DFT results

Compound	Symmetry	measured	Functional	Remark	Result
Mn2Co3Si	Cmmm, #65	-	PET-OMat-S (machine-learned potential)	-	shear modulus (Hill average) 97.28 GPa; Young's modulus (Hill average) 250.6 GPa; Poisson's ratio (Hill average) 0.288; longitudinal speed of sound in a polycrystal 6.526 km/s; transverse speed of sound in a polycrystal 3.562 km/s; elastic Debye temperature 526.1 K
HfTi4N4	I4/m, #87	-	SevenNet-0 (machine-learned potential)	-	shear modulus (Hill average) 114.7 GPa; Young's modulus (Hill average) 296.6 GPa; elastic constant C11 418.8 GPa; elastic constant C12 140.1 GPa; elastic constant C13 139.6 GPa; elastic constant C33 477.7 GPa
LiHg2GaTe4	I-42m, #121	-	PBEsol	-	shear modulus (Hill average) 13.13 GPa; Young's modulus (Hill average) 35.00 GPa; elastic constant C11 46.23 GPa; elastic constant C12 28.49 GPa; elastic constant C13 29.80 GPa; elastic constant C33 44.90 GPa
ZrRh	Cmcm, #63	ZrRh (phase not stated): Debye temperature = 300 K (calorimetric)	PET-OMAD-S (machine-learned potential)	-	shear modulus (Hill average) 52.25 GPa; Young's modulus (Hill average) 141.8 GPa; Poisson's ratio (Hill average) 0.357; longitudinal speed of sound in a polycrystal 5.061 km/s; transverse speed of sound in a polycrystal 2.389 km/s; elastic Debye temperature 307.7 K
MgNb3O8	Cm, #8	-	MACE-MPA-0 (machine-learned potential)	-	shear modulus (Hill average) 45.44 GPa; Young's modulus (Hill average) 123.0 GPa; Poisson's ratio (Hill average) 0.353
Ga6As5N	P31m, #157	-	PET-MAD-S 1.6 (machine-learned potential)	-	shear modulus (Hill average) 47.02 GPa; Young's modulus (Hill average) 116.9 GPa; highest zone-centre vibration of the computed cell 513.0 cm⁻¹; energy of mixing from GaN and GaAs in the P63mc structure 101.7 meV/atom; Poisson's ratio (Hill average) 0.243; Vickers hardness (empirical estimate) 7.101 GPa
cubic antiperovskite Ca3GeO	Pm-3m, #221	-	BEEF-vdW	-	shear modulus (Hill average) 47.88 GPa; Young's modulus (Hill average) 111.0 GPa; elastic constant C11 116.9 GPa; elastic constant C12 22.93 GPa; elastic constant C44 48.48 GPa; Poisson's ratio (Hill average) 0.159
Fe5Pt4Ni	Pmmm, #47	-	PET-OMat-S (machine-learned potential)	-	shear modulus (Hill average) 114.5 GPa; Young's modulus (Hill average) 276.3 GPa; Poisson's ratio (Hill average) 0.206; longitudinal speed of sound in a polycrystal 4.633 km/s; transverse speed of sound in a polycrystal 2.818 km/s; elastic Debye temperature 395.5 K
Zn3CoTe4O12	P-1, #2	-	HSE06	-	shear modulus (Hill average) 45.98 GPa; Young's modulus (Hill average) 115.0 GPa; largest spin moment on one atom 2.699 μB; energy of mixing from CoTeO3 and ZnTeO3 in the Pnma structure 0.104 meV/atom; Poisson's ratio (Hill average) 0.251; longitudinal speed of sound in a polycrystal 4.617 km/s
CaYAgAl	F-43m, #216	-	PET-OMat-S (machine-learned potential)	-	shear modulus (Hill average) 24.97 GPa; Young's modulus (Hill average) 64.43 GPa; elastic constant C11 67.87 GPa; elastic constant C12 42.89 GPa; elastic constant C44 39.58 GPa; Poisson's ratio (Hill average) 0.290
Sc4FeAl3	P4/mmm	-	SevenNet-0 (machine-learned potential)	-	shear modulus (Hill average) 19.77 GPa; Young's modulus (Hill average) 55.00 GPa; elastic constant C11 109.8 GPa; elastic constant C12 71.15 GPa; elastic constant C13 77.50 GPa; elastic constant C33 89.30 GPa
VPd	P4/mmm, #123	-	SevenNet-l3i5 (machine-learned potential)	-	shear modulus (Hill average) 48.84 GPa; Young's modulus (Hill average) 135.2 GPa; elastic constant C11 327.3 GPa; elastic constant C12 95.19 GPa; elastic constant C13 151.3 GPa; elastic constant C33 302.3 GPa
PtPd2Te6	R-3, #148	-	PET-MAD-S 1.6 (machine-learned potential)	-	shear modulus (Hill average) 22.55 GPa; Young's modulus (Hill average) 57.07 GPa; elastic constant C11 105.6 GPa; elastic constant C12 38.76 GPa; elastic constant C13 24.94 GPa; elastic constant C33 35.96 GPa
Ta3NbCr3	P-6m2, #187	-	PET-OMat-S (machine-learned potential)	-	shear modulus (Hill average) 85.97 GPa; Young's modulus (Hill average) 228.0 GPa; highest zone-centre vibration of the computed cell 316.6 cm⁻¹; energy of mixing from Ta4Cr3 and Nb4Cr3 in the P6/mmm structure 1.883 meV/atom; Poisson's ratio (Hill average) 0.326; longitudinal speed of sound in a polycrystal 5.256 km/s
chalcopyrite MgSnAs2	-	-	r2SCAN	-	shear modulus (Hill average) 25.22 GPa; Young's modulus (Hill average) 65.44 GPa; elastic constant C11 75.64 GPa; elastic constant C12 42.19 GPa; elastic constant C13 43.69 GPa; elastic constant C33 73.97 GPa
Mg2Pb2SnS5	R3m, #160	-	PET-OMat-S (machine-learned potential)	-	shear modulus (Hill average) 31.22 GPa; Young's modulus (Hill average) 79.68 GPa; elastic constant C11 90.68 GPa; elastic constant C12 37.70 GPa; elastic constant C13 43.68 GPa; elastic constant C33 105.2 GPa
CuIn4AlSe8	P-42m, #111	-	BEEF-vdW	-	shear modulus (Hill average) 16.26 GPa; Young's modulus (Hill average) 40.59 GPa; elastic constant C11 40.79 GPa; elastic constant C12 20.54 GPa
Ru3Ni2Al5	P2/m	-	SevenNet-l3i5 (machine-learned potential)	-	shear modulus (Hill average) 57.47 GPa; Young's modulus (Hill average) 158.3 GPa; Poisson's ratio (Hill average) 0.377
CdPbP2	I-42d, #122	-	r2SCAN	-	shear modulus (Hill average) 26.36 GPa; Young's modulus (Hill average) 68.39 GPa; elastic constant C11 77.83 GPa; elastic constant C12 45.61 GPa; elastic constant C13 45.18 GPa; elastic constant C33 78.30 GPa
AuCu2Zn	Pmm2, #25	-	MACE-MPA-0 (machine-learned potential)	-	shear modulus (Hill average) 34.77 GPa; Young's modulus (Hill average) 95.18 GPa; Poisson's ratio (Hill average) 0.369; longitudinal speed of sound in a polycrystal 3.816 km/s; transverse speed of sound in a polycrystal 1.740 km/s; elastic Debye temperature 241.8 K
MgHfZn	P4/nmm, #129	-	MACE-MPA-0 (machine-learned potential)	doubtful: it relaxed to a cell whose proportions differ from the given one's by over 8%	shear modulus (Hill average) 35.71 GPa; Young's modulus (Hill average) 91.32 GPa; elastic constant C11 118.0 GPa; elastic constant C12 34.96 GPa; elastic constant C13 57.93 GPa; elastic constant C33 83.10 GPa
SnGe5Se3TeS2	Cm, #8	-	PET-OMat-S (machine-learned potential)	-	shear modulus (Hill average) 16.83 GPa; Young's modulus (Hill average) 42.84 GPa; highest zone-centre vibration of the computed cell 237.5 cm⁻¹; energy of mixing from SnGe5Se3Te3 and SnGe5Se3S3 in the Cm structure 1.660 meV/atom; Poisson's ratio (Hill average) 0.273; longitudinal speed of sound in a polycrystal 3.253 km/s
WMoS2Te2	Pm, #6	-	PET-OMat-S+D3(BJ) (machine-learned potential)	-	shear modulus (Hill average) 41.69 GPa; Young's modulus (Hill average) 103.7 GPa; Poisson's ratio (Hill average) 0.244
Lu2PdPtSi2	Pc, #7	-	PET-MAD-S 1.6 (machine-learned potential)	-	shear modulus (Hill average) 35.36 GPa; Young's modulus (Hill average) 96.15 GPa; highest zone-centre vibration of the computed cell 360.5 cm⁻¹; energy of mixing from LuPtSi and LuPdSi in the I41md structure -0.074 meV/atom; Poisson's ratio (Hill average) 0.360; longitudinal speed of sound in a polycrystal 3.951 km/s